{"compound": "Nb3 Sc4 Si4 V1", "space_group": "I-42m", "method": "r²SCAN", "ρ [g/cm³]": 4.759, "average nearest-neighbour interatomic distance [Å]": 2.711, "unit-cell parameter a [Å]": 5.451, "length of lattice vector c [Å]": 14.60, "average distance from Nb to its 8 nearest neighbors [Å]": 2.712, "average distance from V to its 8 nearest neighbors [Å]": 2.689}
{"compound": "Ru1 V4 W1", "space_group": "Cmmm", "system": "biaxially strained by -2% in the (001) plane", "method": "AM05", "DOS near EF (about ±0.2 eV) [states/eV per atom]": 0.496}